DFT-HSE06 run on triclinic C26H24MnN6O2S2 in P-1 finished: theoretical energy band gap = 3.4 eV